formula; system; method; remark; lower limit of log10 of the uptake-rate ratio Cu(111)/HfO₂ at 150 °C; lower limit of log10 of the uptake-rate ratio Cu(111)/HfO₂ at 250 °C; lower limit of log10 of the uptake-rate ratio Cu(111)/HfO₂ at 350 °C; upper end of the range of log10(rate on Cu(111) / rate on HfO₂) for uptake at 150 °C; upper end of the range of log10(rate on Cu(111) / rate on HfO₂) for uptake at 250 °C; upper end of the range of log10(rate on Cu(111) / rate on HfO₂) for uptake at 350 °C
bare Cu(111) surface relative to amorphous HfO₂ with 6.7 OH nm⁻²; initial uptake of tetraisopropoxohafnium with no inhibitor, gas-phase precursor at a pressure of 10 Pa; transition-state theory on rev-vdW-DF2//r2SCAN+rVV10 (no better than guessing on published processes); "this method missed its lab check on sticking probabilities; first steps on ideal surfaces, not a film's selectivity; one patch of a glass that a learned potential made; the limits are for a further step that takes 1 s or no time; this approach missed its lab check on selectivity; uptake on Cu(111) may be too high; uptake on HfO2 may be too high"; -1.2; -2.4; -3.1; 0.0; -0.7; -1.7